formula  symmetry  method  result
Cl6Fr2Np  Fm-3m, cubic  r2SCAN+rVV10  Nv at room temperature 1.1e+21 cm⁻³; ΔE to next VB (same spin) 0.00 eV; absolute energy difference between the majority- and minority-spin VBMs 1.25 eV
Ag2Si2Y  I4/mmm, tetragonal  DFT-r2SCAN  bare Drude plasma energy 4.44 eV; lowest bare plasma energy over all polarisations 4.25 eV; lowest plasmon excitation energy 14.68 eV; solar energy absorption of an opaque layer 47 %; VLT (10 nm film) 31 %; width of the energy range where the principal components of Re ε differ in sign 0.00 eV
Hg4CdSe5  I-4m2  r2SCAN+rVV10  Hg 5d contribution to N(EF) in states per eV per Hg atom 0.001; Cd 4d contribution to N(EF) in states per eV per Cd atom 0.00; Se 4p contribution to N(EF) in states per eV per Se atom 0.008
O4Se3Sr4  Pm, monoclinic  DFT-r2SCAN  bulk elastic modulus 51 GPa